Calculated properties

- BaSrTa2O7 (Immm): G₀W₀@r2SCAN (with r2SCAN's spin-orbit coupling added) theoretical direct bandgap Eg,dir (G0W0 with SOC) 4.67 eV, theoretical energy difference between the lowest direct and fundamental quasiparticle gaps (G₀W₀ including spin–orbit coupling) 0.47 eV
- perite (PbBiO₂Cl): G₀W₀@r2SCAN (with r2SCAN's spin-orbit coupling added) theoretical direct bandgap Eg,dir (G0W0 with SOC) 3.34 eV, theoretical energy difference between the lowest direct and fundamental quasiparticle gaps (G₀W₀ including spin–orbit coupling) 0.04 eV
- CsIO₃ (caesium iodate) (R3m, rhombohedral): G₀W₀@r2SCAN (with r2SCAN's spin-orbit coupling added) theoretical direct bandgap Eg,dir (G0W0 with SOC) 5.32 eV, theoretical energy difference between the lowest direct and fundamental quasiparticle gaps (G₀W₀ including spin–orbit coupling) 0.00 eV
- Bi1 H1 K2 (Cmcm, orthorhombic): G₀W₀@r2SCAN (with r2SCAN's spin-orbit coupling added) theoretical direct bandgap Eg,dir (G0W0 with SOC) 1.66 eV, theoretical energy difference between the lowest direct and fundamental quasiparticle gaps (G₀W₀ including spin–orbit coupling) 0.00 eV
- Bi1 Br1 O2 Sr1 (Cmcm, orthorhombic): G₀W₀@r2SCAN (with r2SCAN's spin-orbit coupling added) theoretical direct bandgap Eg,dir (G0W0 with SOC) 4.81 eV, theoretical energy difference between the lowest direct and fundamental quasiparticle gaps (G₀W₀ including spin–orbit coupling) 0.06 eV
- MgIn2Se4 (R-3m): G₀W₀@r2SCAN (with r2SCAN's spin-orbit coupling added) theoretical direct bandgap Eg,dir (G0W0 with SOC) 1.60 eV, theoretical energy difference between the lowest direct and fundamental quasiparticle gaps (G₀W₀ including spin–orbit coupling) 0.00 eV
- BiPO4 (I41/amd): G₀W₀@r2SCAN (with r2SCAN's spin-orbit coupling added) theoretical direct bandgap Eg,dir (G0W0 with SOC) 5.87 eV, theoretical energy difference between the lowest direct and fundamental quasiparticle gaps (G₀W₀ including spin–orbit coupling) 0.03 eV
- As2 Ca1 Zn2 (P3̄m1, trigonal): G₀W₀@r2SCAN (with r2SCAN's spin-orbit coupling added) theoretical direct bandgap Eg,dir (G0W0 with SOC) 1.34 eV, theoretical energy difference between the lowest direct and fundamental quasiparticle gaps (G₀W₀ including spin–orbit coupling) 0.00 eV
- tychite (Na₆Mg₂(CO₃)₄(SO₄)): G₀W₀@r2SCAN theoretical direct bandgap Eg,dir (G0W0 with SOC) 8.57 eV, theoretical energy difference between the lowest direct and fundamental quasiparticle gaps (G₀W₀ including spin–orbit coupling) 0.00 eV
- CaICl (calcium chloride iodide) (P3m1, trigonal): G₀W₀@r2SCAN (with r2SCAN's spin-orbit coupling added) theoretical direct bandgap Eg,dir (G0W0 with SOC) 6.13 eV, theoretical energy difference between the lowest direct and fundamental quasiparticle gaps (G₀W₀ including spin–orbit coupling) 0.00 eV
- Cd1 Li4 P2 (Pmm2, orthorhombic): G₀W₀@r2SCAN (with r2SCAN's spin-orbit coupling added) theoretical direct bandgap Eg,dir (G0W0 with SOC) 2.30 eV, theoretical energy difference between the lowest direct and fundamental quasiparticle gaps (G₀W₀ including spin–orbit coupling) 0.10 eV
- Li1 Na7 O4 (R3m, rhombohedral): G₀W₀@r2SCAN theoretical direct bandgap Eg,dir (G0W0 with SOC) 4.66 eV, theoretical energy difference between the lowest direct and fundamental quasiparticle gaps (G₀W₀ including spin–orbit coupling) 0.00 eV